DFT results

When diffusion of the pair of substitutional Al and a vacancy on Ta sites along the (11-22) twin boundary in WC-type TaN is calculated with PBEsol (remark: not checked against measurements; not relaxed in its magnetic state), the defect segregation energy, E$_{seg}$, from the TaN bulk to the boundary (negative for attraction) is -2.56 eV.